Computed values

formula & space group & system & functional & remark & result \\
\hline
an isolated pair of neutral Cl and Os atoms & - & lowest electronic state found, relative to the separate atoms & scalar-relativistic ωB97M-V & not checked against measurements; lacks spin-orbit coupling, which matters here & two-body interaction energy at 1 Å separation 130.8 eV; two-body interaction energy at 1.1 Å separation 81.50 eV; two-body interaction energy at 1.2 Å separation 50.40 eV; two-body interaction energy at 1.3 Å separation 30.85 eV; two-body interaction energy at 1.4 Å separation 18.36 eV; two-body interaction energy at 1.5 Å separation 10.14 eV \\
Si substituting for Mo at the (211) twin boundary in C11b MoSi2 & - & one antisite per 0.85 nm² of boundary area & GGA-PBEsol & not checked against measurements & segregation energy at the free surface minus that at the interface per antisite atom (both negative if bound), for the most stable site on either fracture surface -2.18 eV \\
hydrolytic cleavage of the Si–N bond of Si(NH2)2-NH in the cyclic silicon nitride cluster Si(NH2)2NH(SiH2NH)2 by aqueous acid (H3O⁺) & - & 3 added explicit waters, c(etchant) = 1 mol/L, along the associative path & LC-ωPBE-D3(BJ)/SMD//B3LYP-D4 & this method missed its lab check; in ωB97M-V/SMD it lies below a neighboring minimum, so is no barrier from that side & ΔG‡ of TS4 (H transfer) measured from the separated reactants at 25 °C -1.4 kJ/mol; ΔG‡ of TS5 measured from the separated reactants (H-transfer step, 25 °C) -3.3 kJ/mol \\
non-crystalline InGaZnO4 & - & In atom (bonded to 6 O; 2.66 Å from the defect) at interstitial H (charge +1; as a hydroxyl; nearest metals Zn at 2.4 Å, Zn at 2.5 Å, Zn at 2.5 Å, In at 2.7 Å and Ga at 2.9 Å) & r²SCAN & not checked against measurements; a learned potential made the glass; without the cell's charged background, about 0.2 eV higher per unit of positive charge; with the core hole its sign may differ & initial-state In 1s core-level binding energy shift relative to the In average in the defect-free film -0.57 eV; initial-state contribution to the In 1s binding energy shift, referenced to the same atom with no defect present -0.01 eV \\
an isolated pair of neutral Ru and Pb atoms & - & lowest electronic state found, spin-unrestricted & scalar-relativistic r2SCAN & - & number of spin-up minus spin-down electrons with the atoms 1 Å apart 2; number of spin-up minus spin-down electrons with the atoms 1.1 Å apart 2; number of spin-up minus spin-down electrons with the atoms 1.2 Å apart 2; number of spin-up minus spin-down electrons with the atoms 1.3 Å apart 0.00; number of spin-up minus spin-down electrons with the atoms 1.4 Å apart 0.00; number of spin-up minus spin-down electrons with the atoms 1.5 Å apart 0.00 \\
polar o-HfO2 with 6.25% of the cations replaced by Y and 1.56% of the O sites left vacant as compensation & - & (111) epitaxial film, -3% biaxial strain, alloy modeled by one Hf30Y2O63 SQS & r2SCAN+rVV10 & not checked against measurements & lattice parameter a 5.172 angstrom; b-axis lattice parameter 4.984 angstrom; lattice constant c 5.038 angstrom \\
anatase (TiO2)_8 containing 5 substitutional Zr at Ti positions & - & one special quasirandom structure, stress-free & LDA & the same calculation in r2SCAN+rVV10 missed its lab check; these methods wrongly put other TiO2 phases below rutile & ΔE vs. rutile -41.9 meV per formula unit \\
wurtzite Al0.67Sc0.33N carrying Mg on the cation sublattice at 4.17% site occupancy and O on the anion sublattice at 4.17% site occupancy & - & zero stress, single Al30Sc16Mg2N46O2 SQS, lowest-energy unconstrained switching path found, 48 f.u. reversed & LDA & not checked against measurements & transition-state energy for polarization switching, relative to the initial polar state 24.0 meV per formula unit \\
gas-phase ion-pair formation e⁻ + CH2NHMe → NHMe⁺ (rearranged) + CH2⁻ + e⁻ & - & parent molecule: methylaminomethyl radical & r2SCAN-D4//ωB97X-D3(BJ) & not checked against measurements & 0 K thermochemical threshold energy 9.65 eV \\
the reaction CHCHCHCHC* → CHCHCHC* + CH* on Si-terminated TiSi(210) (axes b < c < a) & - & - & harmonic transition-state theory on RPBE//rev-vdW-DF2 & the barrier may be too low, as DFT didn't follow the whole path & log10 k_fwd (s⁻¹) at 200 °C 0.3; log10 k_fwd (s⁻¹) at 300 °C 2.5; log10 k_fwd (s⁻¹) at 400 °C 4.1; log10 k_b (s⁻¹ per site, unit coverages) at 300 °C 2.3 \\
polar o-HfO2 with 6.25% of the cations replaced by Ba and 3.12% of the O sites left vacant as compensation & - & fully relaxed, one Hf30Ba2O62 special quasirandom structure (SQS), single-domain, x_1 along the long axis and x_3 along P, with P referenced to fluorite & r²SCAN & not checked against measurements & piezoelectric charge constant d33 -1.8 pm/V; piezoelectric charge constant d31 -3.9 pm/V; piezoelectric charge constant d32 -3.6 pm/V; piezoelectric charge constant d15 -6.0 pm/V; piezoelectric charge constant d24 4.3 pm/V; effective thin-film piezoelectric constant d33,f, clamped in plane, along c -3.96 pm/V \\
hydroxylated α-cristobalite SiO2(101) with 4.9 single silanols per nm² & - & reaction O-H* + WCl5 → O-WCl4* + HCl (first ligand exchange), 1.63 nm² supercell & r2SCAN+rVV10 & - & zero-point energy correction to the reaction energy from the separated reactants to the separated products -0.12 eV \\
SnAgLu & P6_3mc & crystal structure from r2SCAN & r2SCAN + Boltzmann transport with a constant relaxation time & this method missed its lab check on Hall coefficients for a constant mean free path; the mean Hall coefficient's sign depends on the scattering that is assumed; so anisotropic that a polycrystal's value can lie far from the mean & weak-field ordinary Hall coefficient at 295 K with the magnetic field along the a axis 16.1 ×10⁻¹⁰ m³/C; ordinary part of the weak-field Hall coefficient at 295 K for H//c (R_H < 0 if electron-like) 28.8 ×10⁻¹⁰ m³/C; direction-averaged ordinary low-field Hall coefficient R_H at 295 K (negative for electrons) 20.3 ×10⁻¹⁰ m³/C \\
β-ZrF4(100) slab & - & reaction Zr(HCOO)2* + F* + HCOOH(g) → Zr(HCOO)3* + HF(g) at a top Zr atom (originally bonded to 6 F), 1.54 nm² supercell & ωB97M-V//r2SCAN+rVV10 & not checked against measurements & ΔE_uptake of the ligand -0.52 eV \\
Ti(OiPr)4 adsorbed on fluorinated wurtzite ZnO(10-10), with 11.9 F per nm² & - & not dissociated, surface concentration 0.50E14 cm-2 & r2SCAN+rVV10 & the surface is metastable, as it has a lower form; a bond of the surface opens & Bader net charge on the adsorbed molecule or its fragments 0.23 e; adsorption-induced vacuum level shift -1.60 eV \\
hydroxylated m-ZrO2(-111) with 4.5 bridging OH groups per nm² & - & reaction O-H* + BCl3 → O-BCl2* + HCl (first ligand exchange), 1.33 nm² supercell & rev-vdW-DF2//r2SCAN+rVV10 & not checked against measurements; other bonds change too & ΔE_rxn from the separated reactants to the separated products -2.16 eV; reaction energy from separated reactants to adsorbed products, before desorption -2.65 eV; desorption energy of the gas-phase product 0.49 eV \\
the aqueous equilibrium [Ga(H2O)6]³⁺ + C6H4O2²⁻ ⇌ [Ga(C6H4O2)(H2O)4]⁺ + 2 H2O & - & ligand, in any protonation state: catecholate & DLPNO-CCSD(T)/CBS//B3LYP-D4 plus ωB97M-V/SMD solvation with no outer waters & the same calculation in ωB97M-V/SMD missed its lab check; the method's mean absolute error on like measurements is 9.5 log units & log₁₀ K_bind (25 °C) 45.7 \\
In(N2H5)(OH)(H2O)4³⁺ (aq) & - & octahedral, singlet, ligand bound by 1 amine N, protonated at amine N; ligand, in any protonation state: hydrazine & B3LYP-D4/C-PCM with no outer waters & - & In–N_amine bond distance 2.369 angstrom; length of the In–O(H) bond 2.075 angstrom; d_min(In–OH2) 2.213 angstrom; longest In–OH2 bond length 2.234 angstrom \\
Ni2Al3 & P-3m1 & Al vacancy, site of multiplicity 1 and symmetry -3m. & r2SCAN + dilute-defect thermodynamics with r2SCAN vibrations & this method missed its lab check on diffusion in compounds & log10 of the equilibrium defect concentration per lattice site at 400 °C in the stoichiometric crystal -22.0; log10 c_eq (per lattice site) at 400 °C, Al-rich by 0.2 at.% -22.7; log10 c_eq (per lattice site) at 400 °C, Ni-rich by 0.2 at.% -20.8 \\
bare Ru(0001) & - & tricarbonyl(1,3-cyclohexadiene)ruthenium adsorbed on a full inhibitor layer of pyridine (bound by pyridine → pyridine*; 2.5 per nm²), less one molecule per cell,, 1.57 nm² cell & r2SCAN+rVV10 & - & closest approach of the molecule's C to any surface Ru atom 1.99 angstrom; height of the precursor's Ru relative to the undisturbed layer's topmost non-H atom 0.1 angstrom; adsorbate net charge from Bader analysis -1.57 e \\
diamond cubic silicon & Fd-3m & substitutional Y atom (Y_Si), Y relaxes away from the ideal site, net defect charge -1, phonon scattering by carriers not included & PBEsol (partly with r2SCAN force constants) + T-matrix and Boltzmann transport & the same calculation in r2SCAN missed its lab check on dopants that give free carriers; from a small supercell, whose images affect the defect strongly; rough, as it relaxed to another structure than r2SCAN's; that move may be an artifact of one k-point; rough, as its distortion may be an artifact of one k-point & κ_L at 300 K with 1 × 10¹⁷ defects/cm³ 129 W/m-K; κ_ph (T = 300 K, n_def = 1 × 10¹⁸ cm⁻³) 117 W/m-K; lattice thermal conductivity at 300 K for a defect concentration of 1 × 10¹⁹ cm⁻³ 84.0 W/m-K; lattice thermal conductivity κ_L (300 K, 1e20 defects/cm³) 38.1 W/m-K \\
Si at the Σ5 symmetric tilt grain boundary on the (210) plane with [001] tilt axis in fcc Cu & - & 1 solute atom per 0.86 nm² & r²SCAN & not checked against measurements & solute energy at the most stable free-surface site on either side of the fracture, relative to substitutional solution in bulk Cu (negative = segregates) -0.48 eV \\
one tungsten atom on an unsupported, defect-free monolayer of 1H-WS2 & - & - & r2SCAN+rVV10 & not checked against measurements; assumes that the spin changes freely; a lower state that displaces an atom of the sheet isn't counted & activation energy for penetration of the sheet from its lowest-energy site 2.50 eV \\
a-InGaZnO (In:Ga:Zn = 1:1:2) & - & In atom (neighbours O at 2.07, 2.16, 2.17, 2.26 and 2.26 Å; nearest metal Ga at 2.91 Å; 3.69 Å from the defect) at an O vacancy holding one H (charge 0; as H on metal; the missing O was bonded to 1 In and 2 Zn; nearest metals Zn at 1.8 Å, Zn at 2.2 Å, Zn at 2.8 Å, In at 3.0 Å and Zn at 3.3 Å) & r²SCAN & not checked against measurements; a learned potential made the glass; it may ionize in a larger cell; this method's Ga and In couplings were 30 to 70% too small in two measured radicals; the isotropic part lacks core polarization; this form is never the stable one in HSE06 & Fermi contact term for ¹¹⁵In 1017 MHz; smallest-magnitude principal value of the ¹¹⁵In hyperfine tensor 984 MHz; ¹¹⁵In hyperfine interaction along the principal axis of second-strongest coupling 986 MHz; largest-magnitude principal value of the ¹¹⁵In hyperfine tensor 1081 MHz \\
nickel disilicide & Fm-3m & freestanding (100) thin film (t = 2.87 nm), 21 atomic layers, symmetric Si termination & RPBE on rescaled r2SCAN geometries & this method missed its lab check on elements' work functions & workfunction ϕ 4.66 eV \\
(001)-oriented ferroelectric KNbO3 film (P4mm) sandwiched between short-circuited iridium-terminated IrAl(001) electrodes & - & 17 cation planes with KO outermost, IrAl (structure type CsCl) strained to the film's in-plane cell, sharp-interface monodomain model & r2SCAN+rVV10 & not checked against measurements; the electrode is strained by up to 6.1% & out-of-plane strain ε_zz in the middle of the film (vs. bulk at the same in-plane lattice constants) -0.8 % \\
ordered Ge0.25Si0.75 & P-4m2 & Ru interstitial (Ru_i), ordered alloy & r2SCAN with HSE06 band edges & a lower state may be missing; less sure for a partly filled d or f shell; this method missed its lab check & ε(0/+) − E_v 0.22 eV; E_c − ε(0/+) 0.71 eV \\
O on N's site in free-standing monolayer ZrNCl (β) & - & - & r2SCAN+rVV10 + SOC & a shallow level, mostly set by the cell's size; depends on the cell's size; such values missed their lab check & ε(0/+) − E_v 1.86 eV; E_c − ε(0/+) 0.33 eV; (+1/0) transition level referenced to vacuum -5.08 eV \\
pyridine adsorbed on bare θ-TaN(0001), ending in Ta & - & not dissociated, surface concentration 1.12E14 cm-2 & rev-vdW-DF2 & the surface is metastable, as it has a lower form & shortest bond from adsorbate N to surface Ta 2.12 angstrom \\
TS for inward diffusion of O at Al-terminated Al3Ti(110) & - & between the most stable adsorbed and absorbed (≤ 2.15 Å deep) states of O, at 1.4 atoms/nm² & rev-vdW-DF2 & - & Δr_max (host atoms) 0.50 angstrom; elastic strain energy stored in the host lattice 0.63 eV \\
r-TiO2 (rutile phase) & - & (001)-oriented film at 50% of the full misfit strain on SnO2, I-4 symmetry, axes of the ideal rutile cell, a ≤ b & PBEsol on r2SCAN+rVV10 geometries & not checked against measurements; its symmetry isn't settled & average a-axis dynamical effective charge of titanium 5.86 e; mean titanium dynamical effective charge along the b axis 5.86 e; average Born effective charge of Ti along the c axis 7.60 e; average a-axis dynamical effective charge of oxygen -2.93 e; mean oxygen dynamical effective charge along the b axis -2.93 e; average Born effective charge of O along the c axis -3.80 e \\
a-InGaZnO (In:Ga:Zn = 4:2:3) & - & Ga atom (bonded to 5 O at 1.89 to 2.03 Å), defect-free, melt-quenched sample 3 & LAK on r2SCAN geometries & such values missed their lab check; a learned potential made the glass & gallium-71 quadrupolar coupling C_Q 13.4 MHz \\